DFT results

[r2SCAN+rVV10//rev-vdW-DF2] an adlayer of NH2 on Si-terminated Mo3Si(110), 1.35 nm² cell (remark: not checked against measurements; the surface itself rearranges; at best metastable in rev-vdW-DF2; a forced packing, past saturation): adsorbate formation energy averaged over the layer, 17.7 nm⁻², with chemical potentials set by NH3(g) and H2(g) = 0.28 eV
[r2SCAN-D4//PBE0-D3(BJ)] gas-phase reaction SnMe4 + H2S → SnMe3(SH) + CH4 (remark: not checked against measurements): reaction enthalpy at 298 K = -95.0 kJ mol⁻¹
[rev-vdW-DF2//r2SCAN+rVV10] amorphous HfO2 with 6.7 OH per nm², etch step *Hf + *OH + HF(g) → *Hf-F + H2O(g) (HF turning OH into H2O), 1.19 nm² cell (remark: not checked against measurements; one patch of a glass that a learned potential made; other bonds change too): reaction energy from the separated reactants to the separated products = -0.54 eV, reaction energy before product desorption, relative to the separated reactants = -1.37 eV
[optB88-vdW//rev-vdW-DF2] C2* decomposition to 2 C* over iridium (211) (remark: the same calculation in rev-vdW-DF2 missed its lab check): Ea from the adsorbed reactant = 1.42 eV
[HSE06 on r2SCAN+rVV10 geometries] free-standing ZrO2 slab (parent phase: polar orthorhombic Pca21, orientation: (011), cation layers: 6), polar axis c, with 1 × (OH⁻ added on the positive face and H⁺ added on the negative face) per 38 Å² cell (remark: not checked against measurements; sensitive to the arrangement of H): vacuum level step across the film (positive-polarization side minus negative-polarization side) = 1.18 eV
[r2SCAN meta-GGA] regular Hf-O bond near the interface of orthorhombic Hf0.5Zr0.5O2(100) on amorphous SiO2, 0.2 Å into the orthorhombic Hf0.5Zr0.5O2 from interface 1, total charge 0, reaction: Hf-O + H2 → Hf-H + H-O (remark: one path at one site in one model; only H's modes are counted; not checked against measurements): ZPE correction to Ea,fwd with ordinary hydrogen (protium) = 0.115 eV, ZPE correction to the forward barrier (D) = 0.081 eV, change in reverse barrier height due to zero-point energy, H case = -0.079 eV, zero-point energy correction to the reverse barrier for deuterium = -0.056 eV, ZPE(final state) − ZPE(initial state), H isotope = 0.194 eV, ZPE correction to the reaction energy (D) = 0.137 eV
[PBEsol ΔSCF on r2SCAN+rVV10 geometries] Si3N4(0001) (β phase, NH2: 6.0 nm⁻², NH: 6.0 nm⁻²), N atom (in C6H18N3Ti; bonded to 2 C and Ti; one of 3 alike) of the adsorbed product of the step N-H* + Ti(NMe2)4 → N-Ti(NMe2)3* + HNMe2, coverage 0.67 per nm² (remark: its lab check passed, but had no case like this; the product may have lower forms): N 1s binding energy (referenced to the vacuum level of the adsorbate-free surface, calibrated to one measured line) = 402.20 eV, N 1s BE shift from the substrate signal = 1.65 eV
[r2SCAN+rVV10] Pca2₁ Hf0.75Zr0.25O2 with an uncompensated oxygen-vacancy concentration of 4.69% of the O sublattice, stress-free, one quasi-random Hf24Zr8O61 cell, single domain, axis 1 the long one and 3 along the polarization as counted from fluorite: clamped-ion e33 = 0.62 C m⁻², internal-strain part of the piezoelectric stress constant e33 = -2.38 C m⁻², C33 at fixed internal atomic coordinates = 427 GPa
[ωB97M-V//ωB97X-D3(BJ)] the gas-phase ion-pair formation e⁻ + Ru(Me-amd)(CO) → Ru(Me-amd)⁻ + CO⁺ + e⁻, Me-amd: N,N'-dimethylacetamidinato (remark: not checked against measurements): thermodynamic threshold energy at 0 K = 16.11 eV
[HSE06 hybrid DFT] indium gallium zinc oxide in No. 10, point defect P_O, Ga and Zn ordered in rows, charge 0, spin 1/2, on the O site with 2 Ga and 2 Zn at a mean 2.03 Å, about Cs symmetry, nucleus: O with 1 Zn at 1.97 Å and 3 In at 2.15 to 2.17 Å, 3.03 Å from the atom with the most spin (remark: this charge is never the stable one): site-projected net spin of p character (PAW sphere) = 0.035 electrons
[RPBE] bcc W(110)/W(110) interface with 45.8 × 10¹⁴ O atoms/cm² between the two sides, listed from the bottom up, close-packed rows parallel (remark: the same calculation in r2SCAN missed its lab check; an idealized interface; the parted faces rebuild; a small or negative work is unsure; a lower structure may exist): work of separation for the easiest cleavage plane = -0.01 J/m²
[HISS] α-quartz silicon(IV) oxide, point defect Fe_Si, net spin 3 μB at charge +1 and 4 μB at charge 0 (remark: such values missed their lab check): free-to-bound emission linewidth at 0 K (electron capture in charge state +1) = 0.66 eV
[LAK on r2SCAN geometries] amorphous InGaO_x (In/Ga = 1/1), In atom (bonded to 4 O; to 6 O without the defect; 2.63 Å from the defect) at an O vacancy (charge 0; the missing O was bonded to 1 In and 2 Ga; nearest metals Ga at 1.4 Å, Ga at 1.6 Å, In at 2.6 Å, In at 3.8 Å and In at 3.9 Å) (remark: such values missed their lab check, which had only other elements; a learned potential made the glass): quadrupole coupling constant C_Q of ¹¹⁵In = -425 MHz
[r2SCAN meta-GGA] wurtzite GaN in P63mc, Li on Ga's site next to interstitial H, charge -1, C3v symmetry, local vibrational mode: the 5th highest of 6, 2-fold degenerate, in a phonon gap: 3rd largest fractional contribution to the mode kinetic energy among the 3 Ga neighbors 2.65 Å away from the Li of the defect = 0.05, largest single-atom fractional contribution to the kinetic energy of the mode among 3 nearby gallium atoms = 0.03, squared amplitude of the normalised mass-weighted eigenvector on a nearby Ga atom (2nd largest value among 3 such atoms) = 0.03, normalised kinetic energy distribution (KED) weight of the Ga atom contributing 3rd most to the mode out of 3 nearby = 0.03, fraction of the mode's kinetic energy localized on the defect's H atom = 0.03
[HSE06 (partly with r2SCAN force constants) + T-matrix and Boltzmann transport] argutite (germanium oxide), point defect N_O, charge -1, no free-carrier scattering, 1e20 defects/cm³, averaged over directions (remark: the same calculation in r2SCAN missed its lab check on dopants that give free carriers): lattice thermal conductivity at 300 K with defect scattering from the mass difference only = 52.4 W/m·K
[rev-vdW-DF2//r2SCAN+rVV10] rearranged form of amorphous Al2O3 with OH, after replacing 1.8 OH per nm² by Br, reaction OH(surface) + HBr(g) → Br(surface) + H2O(g), 1.11 nm² cell (remark: not checked against measurements; a rebuilt layer, which a real surface needn't reach; one patch of a glass that a learned potential made): cumulative average reaction energy up to this coverage, starting from zero = -0.06 eV, coverage-averaged reaction energy, 0.9 nm⁻² → this coverage = 0.19 eV